Simulation summary

crystal; space group; system; method; remark; result; expt.
Sr2Cu2SSeF2; P4mm; -; PBEsol0+SOC; -; computed minimum direct band gap 3.225 eV; -
Ni5Al3; Cmmm; -1% biaxial strain in the (100) plane; PET-OMat-S (machine-learned potential); -; V/N 11.5 Å³/atom; -
K2CaTe2; Ibam; -; DFT-r2SCAN; without LO-TO splitting; highest phonon wavenumber at q = 0 (without LO–TO splitting) 250 1/cm; -
Cs2SnSb2; Ibam; -; DFT-PBEsol; -; Debye temperature from elastic wave velocities 95.15 K; -
Ta4Ti2C3; P31m; -; SevenNet-l3i5 (machine-learned potential); doubtful: the cell is unstable against strain in DFT; incompressibility 206 GPa; -
VTi2SiC4; P3m1; -; r2SCAN+SOC; -; DOS within ~0.2 eV of EF 0.321 states/eV per atom; -
Mg3FeO4; Pm-3m; -; DFT (LDA); not the ground state; V/N 9.1 Å³/atom; -
Y2C3N6; C2/m; -; DFT-r2SCAN; doubtful; hole eff. mass (directional harmonic avg.) 1.562 mₑ; -
In3Al2As2Bi3; Imm2; -; DFT (LDA); without LO-TO splitting; highest phonon wavenumber at q = 0 (without LO–TO splitting) 319 1/cm; -
PdSb2; Pnnm; -; DFT-PBEsol; -; "wavenumber of the lowest-lying optical phonon at the Brillouin zone centre (negative if imaginary) 69.44 1/cm; electron-phonon coupling constant λ 0.342; mean free path le of conduction electrons at 300 K 9.937 nm"; -
TaAu3; P4/mmm; -; DFT-r2SCAN; -; "DOS within ~0.2 eV of EF 0.514 states/eV per atom; average electron speed at the Fermi level 6.795 10⁵ m/s; intraband plasma frequency ωp (isotropic average) 6.531 eV; basal-plane Drude plasma energy ħω_p 7.112 eV; ħω_p,c 5.176 eV; ρ0λ averaged over transport directions 9.048 10⁻¹⁶ Ω m²"; -
BaNiS3; P63/mmc; -; PET-OMAD-S (machine-learned potential); -; wavenumber of the lowest-lying optical phonon at the Brillouin zone centre (negative if imaginary) 37.73 1/cm; -
Y2GaAg; Fm-3m; -; WC; -; V/N 22.7 Å³/atom; -
IrPt5; C2/m; -; DFT-HSE06; -; formation energy 0.03 eV/atom; -
rock-salt InSe; -; (001) biaxial strain, ε = +1.5%; DFT-r2SCAN; doubtful: the k-mesh, or the interpolation on it, may be too coarse; "strain-induced change in total energy 2.751 meV/atom; average in-plane stress (σxx + σyy)/2 (tensile > 0) 0.753 GPa"; -
VB3; R-3m; -; DFT-HSE06; -; "DOS within ~0.2 eV of EF 0.168 states/eV per atom; G_VRH 186.7 GPa; isotropic Young's modulus in the Voigt–Reuss–Hill (VRH) scheme 450.3 GPa; C11 618.4 GPa; C12 115.8 GPa; C13 184.4 GPa"; -
BaScSiF; P4/nmm; +1.5% biaxial strain in the (100) plane; MACE-MPA-0 (machine-learned potential); -; "strain-induced change in total energy 2.527 meV/atom; average in-plane stress (σxx + σyy)/2 (tensile > 0) 1.038 GPa"; -
orthorhombic NaBF4; -; at a pressure of 1.5 GPa; HSE06+BSE; -; "lowest direct exciton binding energy 2.312 eV; first bright exciton energy EX 8.696 eV; index of refraction n at a wavelength of 589 nm accounting for electron-hole attraction 1.364"; NaBF4 (Cmcm) at ambient pressure: refractive index = 1.301 (at 589 nm, middle principal value)
Rb3KTe2; P-4m2; -; DFT-HSE06; -; V/N 50.7 Å³/atom; -
BaCuYSe3; P21/m; in the BaCuBiSe3 lattice; DFT-PBEsol; -; "average nearest-neighbor distance ⟨dNN⟩ 2.726 Å; average Y-site bond length (6 nearest neighbors) 2.876 Å"; -
Cd2Mn2SeTe3; P3m1; -; HSE03; not the ground state; largest local magnetic moment (spin contribution) 4.671 Bohr magnetons; -
α′-Ag3In; -; -; PET-OMAD-S (machine-learned potential); without LO-TO splitting; highest phonon wavenumber at q = 0 (without LO–TO splitting) 157 1/cm; -
ZrGeO4; Cmmm; (010) biaxial strain, ε = -0.8%; DD-r2SCANH; -; computed minimum direct band gap 3.966 eV; -
Mg3CdO4; C2/m; -; DFT (LDA); -; hole eff. mass (directional harmonic avg.) 1.209 mₑ; -